Computed values

[PBE+D3(BJ)] monoclinic Li2TeO3 (C2/c), under biaxial strain of -2.4% in the (001) plane: electron band mass = 1.35 m₀